{"formula": "AuBiCa", "sg": "P6_3mc", "case": "(0001) in-plane biaxial strain of -1.5%", "xc": "HSE06 hybrid DFT", "calculated electronic band gap [eV]": 0.0}
{"formula": "Pb5HgS4Se2", "sg": "P-6m2", "xc": "HSE06 hybrid DFT", "calculated electronic band gap [eV]": 0.6}
{"formula": "C6Mo2NbSi3", "sg": "P3m1", "xc": "DFT (PBEsol)", "calculated electronic band gap [eV]": 0.0}
{"formula": "β-GaN", "case": "-0.8% strain applied along the [110] axis", "xc": "GW (G0W0 from PBEsol)", "calculated electronic band gap [eV]": 2.9, "measured": "unstrained GaN (cubic, F-43m): band gap 3.23 eV (300 K)"}